DFT results

VNiIr2 [R-3m] / DFT-r2SCAN / closest Ni–Ir contact distance: 2.55 angstrom / closest V–Ir contact distance: 2.57 angstrom